Simulation summary

| crystal | symmetry | method | result |
|---|---|---|---|
| ZrSi₃C₂Ge₂ | #156 | rev-vdW-DF2 | atomic volume 15.6 Å³ per atom |
| ordered Zr₀.₇₅Ti₀.₂₅O₂ | #21 | r2SCANh | calculated minimum vertical band gap 4.286 eV |